Simulation summary

BeAl2Te4 (space group I-4) was studied in r²SCAN+rVV10, where its net spin moment equals 0.0 μB per atom.

Within r²SCAN, monoclinic AsF$_6$Na$_3$ (space group C2/m, monoclinic) is found to have a net spin moment of 0.0 μB per atom.

Within r²SCANh, monoclinic BeLu$_2$O$_6$Ti (space group Pc, monoclinic) is found to have a net spin moment of 0.0 μB per atom.

triclinic F$_6$FeTc (space group P$\bar{1}$, triclinic) was studied in r²SCAN+U, where its net spin moment equals 0.1 μB per atom.